DFT results

At the r2SCAN meta-GGA level, Ni2Pd2Au3In2 in P-1 (P-1-type order, 57% pairs of dissimilar atoms) shows a formation energy from the elements of -0.2 eV/atom.

At the r2SCAN meta-GGA level, Ca4MgTe4S in Immm shows a formation energy from the elements of -1.8 eV/atom.

According to BEEF-vdW, LaGe in F-43m (remark: doubtful: it includes the strain energy of another functional's geometry) has a formation energy from the elements of 0.0 eV/atom.

At the DFT (PBEsol) level, Ba3CaHf2S8 in P-3m1 shows a formation energy from the elements of -1.8 eV/atom.

According to r2SCAN meta-GGA, Y2AuCd in Fm-3m has a formation energy from the elements of -0.6 eV/atom.

According to PET-OMat-S (machine-learned potential), Ni6InGaN in P4/nmm has a formation energy from the elements of -0.2 eV/atom.

According to PET-OMat-S (machine-learned potential), CoIrAg14 in Cmmm has a formation energy from the elements of 0.2 eV/atom.

According to MS1, Ca4HgTe4S in Immm (remark: doubtful: it includes the strain energy of another functional's geometry) has a formation energy from the elements of -1.4 eV/atom.

At the r2SCAN meta-GGA level, Ir2CoAl3 in P4/mmm shows a formation energy from the elements of -0.9 eV/atom.

According to DFT (PBEsol), KHgPS4 in I-4 has a formation energy from the elements of -0.5 eV/atom.

According to PET-OMAD-S+D3(BJ) (machine-learned potential), SnZrSSe3 in P21/m has a formation energy from the elements of -0.9 eV/atom.

According to HSE06 hybrid DFT, CrPt3As2 in Ibam (remark: not the ground state; doubtful: it includes the strain energy of another functional's geometry) has a formation energy from the elements of -0.2 eV/atom.